DFT results

Calculations on a Ta substitutional on Ca (TaCa) in cubic CaLaCo4 (F-43m) (sublattice concentration 1/4) with r²SCAN yield a density of states within about 0.4 eV of the Fermi level of 0.946 states/eV per atom, a spin polarisation near the Fermi level of -53.54 %, a net spin moment of the cell of 16.46 μB and a largest spin moment on one atom of 1.412 μB.
With r²SCAN, we obtain for a Ta substitutional on Nb (TaNb) in rhombohedral Nb2Cr3Fe (R-3m) (sublattice concentration 1/8) a density of states within about 0.4 eV of the Fermi level of 0.794 states/eV per atom, a spin polarisation near the Fermi level of 23.04 %, a net spin moment of the cell of 13.7 μB and a largest spin moment on one atom of 2.504 μB.
Calculations on monoclinic BaMgPt2Ga2 (C2/m) with GAM yield a density of states within about 0.4 eV of the Fermi level of 0.454 states/eV per atom.
Calculations on CaPt2O4 (P42/mmc) with GGA-PBEsol yield a density of states within about 0.4 eV of the Fermi level of 0.611 states/eV per atom.
With r²SCAN+SOC, we obtain for tetragonal TaWMo6 (P4/mmm) a density of states within about 0.4 eV of the Fermi level of 0.458 states/eV per atom.
With r²SCAN+rVV10+SOC, we obtain for a neutral Cu-on-As antisite (3-fold site) in Sr3Cu2Zn2As4 (P-3m1) (33-atom cell) a density of states within about 0.4 eV of the Fermi level of 0.190 states/eV per atom.
With GGA-PBEsol, we obtain for a Cr substitutional on Mn (CrMn) (next to 4 Fe, 4 Mn and 4 Ni) in tetragonal Mn3Fe3PtNi (P4mm) (sublattice concentration 1/12) (remark: doubtful) a density of states within about 0.4 eV of the Fermi level of 1.228 states/eV per atom, a spin polarisation near the Fermi level of -1.06 %, a net spin moment of the cell of 23.63 μB and a largest spin moment on one atom of 2.063 μB.
With LDA, we obtain for a neutral As interstitial (As_i) in tetragonal CaNi2SiAs (I4mm) (25 atoms/cell) a density of states within about 0.4 eV of the Fermi level of 0.466 states/eV per atom.
Calculations on Sr substituting for Ba (12-fold site) in Ba4As (R-3m) (1 in 28) with GGA-PBEsol yield a density of states within about 0.4 eV of the Fermi level of 1.358 states/eV per atom.
Calculations on neutral Hf on the Cr site (HfCr) in cubic HfTiCr4 (F-43m) (24 atoms/cell) with r²SCAN yield a density of states within about 0.4 eV of the Fermi level of 0.728 states/eV per atom.
With N12, we obtain for trigonal Y3Sb2S (P-3m1) a density of states within about 0.4 eV of the Fermi level of 0.310 states/eV per atom.
Calculations on NaAlSi (P4/nmm) with GGA-PBEsol yield a density of states within about 0.4 eV of the Fermi level of 0.155 states/eV per atom.